DFT results

1. ordered In0.75Al0.25As (P-4m2, tetragonal), neutral indium antisite on the arsenic site (In_As) (next to 2 Al and 2 In), 32-atom supercell, referenced to the pure elements: DFT (r2SCAN) (remark: doubtful) defect formation enthalpy ΔHf 2.70 eV
2. Ba4La3YTe8 (R-3m, rhombohedral), neutral barium vacancy (V_Ba) (site 2 of 2), 32-atom supercell, referenced to the pure elements: DFT (r2SCAN) (remark: doubtful) defect formation enthalpy ΔHf 1.91 eV
3. HAlSO5 (C2/c, monoclinic), neutral aluminum vacancy (V_Al), 32-atom supercell, referenced to the pure elements: DFT (PBEsol) defect formation enthalpy ΔHf 13.17 eV
4. ordered Sr0.25Ca0.75Ag (Pmm2, orthorhombic), neutral strontium vacancy (V_Sr), 32-atom supercell, referenced to the pure elements: r2SCAN+SOC (remark: doubtful: it includes the strain energy of another functional's geometry) defect formation enthalpy ΔHf 2.01 eV